Computed values

HSE06 predicts that BaBiO3 (#2) has a heat of formation of -1.78 eV/atom.